Crystal; Symmetry; Theory; Result
Hg(AsF6)Br; P1; r2SCAN+rVV10; "electron effective mass along a 0.20 m_0; effective mass of electrons at an angle of 5° to the crystallographic c axis 0.96 m_0; effective mass of electrons (5° from the normal to the a–c plane) 1.2 m_0"
orthorhombic Sr₅Sn₂Te₂; Cmce; r2SCAN+rVV10; "electron effective mass along c 0.65 m_0; b-axis electron effective mass 0.77 m_0; electron effective mass along a 2.8 m_0"